{"compound": "Cs2LiGaH4F2", "space_group": "No. 12", "system": "+1% [001] uniaxial strain", "method": "HSE06@PBE", "theoretical band gap [eV]": 3.53}
{"compound": "Mg2Cd2Se3Te", "space_group": "No. 156", "method": "DFT-r2SCAN", "lowest optical phonon at the zone centre (negative if imaginary) [cm⁻¹]": 29.41}
{"compound": "Hg2TeS", "space_group": "R-3m", "method": "DFT-PBE", "theoretical band gap [eV]": 0.00}
{"compound": "Hf2ZrTiO8", "space_group": "No. 121", "system": "+2% [110] uniaxial strain", "method": "PET-OMAD-S (machine-learned potential)", "energy relative to the unstrained cell [meV/atom]": -0.397, "uniaxial stress, positive in tension [GPa]": 0.102}
{"compound": "PbZrO3", "space_group": "I4/mcm", "method": "WC", "hole mass (harmonic mean over directions) [m_e]": 0.793}
{"compound": "MoCu", "space_group": "No. 166", "method": "PW91", "volume [Å³/atom]": 14.2}
{"compound": "CsCl-type ScCd", "method": "DFT-r2SCAN", "density of states within about 0.2 eV of the Fermi level [states/eV per atom]": 0.872, "mean Fermi velocity [10⁵ m/s]": 3.918}
{"compound": "Fe2Co3Pd3", "space_group": "No. 115", "method": "LAK", "net moment [μB/atom]": 1.58}